Q: What does ωB97X-D3(BJ) give for the gas-phase ligand exchange Ir(acac)(cod) + Al(CH3)3 → Ir(CH3)(cod) + Al(acac)(CH3)2 (acac: acetylacetonate, cod: 1,5-cyclooctadiene)?
A: The d(Ir-O) for the reacting bond of reactant 1 is 2.06 Å, the Mayer bond order of the reacting Ir-O bond in the first reactant is 0.87, the atomic charge of Ir in the first reactant from Hirshfeld population analysis is 0.20 e, the internuclear distance of the reacting Al–C bond in the second reactant is 1.96 Å, the Mayer bond order of the second reactant's reacting aluminum–carbon bond is 1.05 and the Hirshfeld charge on Al in the second reactant is 0.59 e.